Computed values

Q: What does HSE06+D3(BJ) give for molybdenum on the aluminum site near the a-Al2O3/1L-MoS2 interface (site in the amorphous Al2O3 film, 2.0 Å off interface 1, CN = 4 (O)) (remark: one site in one model; this method missed its lab check)?
A: The isotropic HFCC (95Mo) of the atom with the largest spin population, charge state +1 is 79.7 MHz.